1. AgIn3 [R-3m]: r²SCAN heat of formation 0.01 eV per atom
2. molybdenum sulfide selenide [P-3m1]: r2SCAN+rVV10 hole effective mass in the ab plane 0.76 m_0, hole effective mass along the c axis 3.0 m_0
3. Ca3NiGa3Si2 [P-62m]: r²SCAN unscreened plasma frequency 3.41 eV, square root of the mean-square Fermi velocity 5.42 ×10⁵ m/s, ρλ 25.1 ×10⁻¹⁶ Ω m², plasma frequency along the direction where it is lowest 2.82 eV, highest plasma frequency ωp in any direction 3.66 eV, resistivity–mean free path product along the best axis 23.1 ×10⁻¹⁶ Ω m²
4. RbSrInO3 [Cmcm]: r²SCAN average net Bader charge per Rb atom 0.82 e, average net Bader charge per Sr atom 1.56 e, average net Bader charge per In atom 1.82 e, average net Bader charge per O atom -1.40 e
5. SrCaGa2Sn2 [P6_3/mmc]: r²SCAN absorption cross section per unit volume of a small sphere in water from 400 to 700 nm 14 μm²/μm³, absorption cross section per unit volume of a small sphere in water from 700 to 1350 nm 3.4 μm²/μm³
6. Rb2B2Se7 [C2/c]: r2SCAN+rVV10 shifted to the HSE06 gap photon energy at which the direct absorption coefficient reaches 1 μm⁻¹ 3.06 eV, computed absorption onset relative to the band gap 0.25 eV, photon energy at which the direct absorption coefficient reaches 10 μm⁻¹ 3.31 eV, direct absorption coefficient at 589 nm 0.00 per μm, maximum theoretical PV efficiency for a 0.5-micrometer-thick absorber (direct absorption only) 3.7 %
7. AmTl9Po6 [I4/m]: r2SCAN+rVV10 density of states at the Fermi level 0.37 per eV per atom
8. KCaPu2Br8 [P2/m]: HSE computed minimum direct band gap 0.13 eV
9. Ta2AuAl3 [P6_3/mmc]: r²SCAN real part of the dielectric constant at a wavelength of 633 nm 10, ε2 at 633 nm 22
10. Y2TiIr2 [C2/c]: r²SCAN intensity reflection coefficient at 450 nm 49 %, intensity reflection coefficient at 550 nm 47 %, intensity reflection coefficient at 633 nm 49 %, intensity reflection coefficient at 650 nm 49 %
11. C14H15NO3S [P21]: r2SCAN+rVV10 shear modulus 5.1 GPa, Young's modulus 13.4 GPa, Poisson ratio (ν) 0.31, density 1.41 g/cm3, incompressibility K 11.1 GPa, elastic anisotropy index Aᵁ 0.73
12. Cs8HfMo6O24 [C2/m]: r²SCAN elastic constant C11 42.3 GPa, elastic constant C12 10.9 GPa, elastic constant C13 20.7 GPa, elastic constant C22 44.3 GPa, elastic constant C23 17.7 GPa, elastic constant C33 40.8 GPa